According to r2SCAN, disilicon dinitride oxide (Si2ON2) in Pnma, #62 has a net moment of 0.0 μB per atom.
At the r2SCAN level, PtFe4P in P-3m1, #164 shows a net moment of 1.9 μB per atom.
At the r2SCAN+U+rVV10 level, TiKCl3 in C2/m, #12 shows a net moment of 0.0 μB per atom.
According to r2SCAN, Pt6Ag2B in Fm-3m has a net moment of 0.0 μB per atom.
According to HSE06, LiZrAsS in P3m1 has a net moment of 0.0 μB per atom.
At the r2SCAN level, Be2RbF5 in P321, #150 shows a net moment of 0.0 μB per atom.
At the r2SCAN+U level, Cs3Ni2As3O10 in P1, #1 shows a net moment of 0.0 μB per atom.
According to r2SCAN+U, FeScO4H2 in Fdd2, #43 has a net moment of 0.0 μB per atom.
At the r2SCAN level, OsFe2V in F-43m, #216 shows a net moment of 1.3 μB per atom.
At the r2SCAN level, In2Ni3Tm in R3m, #160 (remark: 4f moments left out) shows a net moment of 0.0 μB per atom.
According to r2SCAN, MnNiCuAl in F-43m has a net moment of 1.0 μB per atom.
According to PBE, ZnCuNaTe2 in P3m1, #156 has a net moment of 0.0 μB per atom.
At the PBE level, Pt17Gd2 in R-3m, #166 shows a net moment of 0.7 μB per atom.
At the PBEsol level, TlAgCd2Se4 in I-42m shows a net moment of 0.0 μB per atom.
At the r2SCAN level, Co2BaP2 in I4/mmm, #139 (remark: the magnetic order is undecided) shows a net moment of 0.2 μB per atom.
At the PBE level, CeIr2AlSi in P4/nmm shows a net moment of 0.1 μB per atom.